IrAlSi6 [R-3m], (10-11) slab by DFT (r2SCAN) -> surface energy 1.45 J/m2
NaLi3Ag2Sb2 [P-4m2], (100) slab by r²SCAN+rVV10 -> surface energy 0.62 J/m2
TlBi [P6_3/mmc] by r²SCAN+rVV10 -> density 11.02 g/cm³, energy above competing phases 23 meV/atom, cohesive energy 2.45 eV/atom, states at Fermi level 0.49 per eV per atom
antimony triselenide (Sb2Se3) [P2_1/m], temperature: 300 by Boltzmann equation in r²SCAN+rVV10 -> mean width of the phonons, as a share of their frequency, at 300 K by the Boltzmann equation in r2SCAN 10.81 %
ZnB2Se4 [I-4], (102) slab by DFT (PBEsol) -> surface energy 0.50 J/m2
La5Pb2Ge2 [Cmce], (001) surface by DFT (r2SCAN) -> work function 2.59 eV
YZnAl [P6_3/mmc] by DFT (r2SCAN) -> bulk modulus 76 GPa
CaPb3Te4 [Pm-3m] by r²SCAN+rVV10 -> calculated band gap 1.10 eV